the reaction CH3CHCH2* → CH3CHCH* + H* on Cu(111) / harmonic transition-state theory on RPBE//rev-vdW-DF2 (remark: the reactant is unbound in this method, so this means little) / log10 of the forward rate constant in s⁻¹ (200 °C): -0.2 / log10 of the forward rate constant in s⁻¹ (300 °C): 2.1 / log10 of the forward rate constant in s⁻¹ (400 °C): 3.7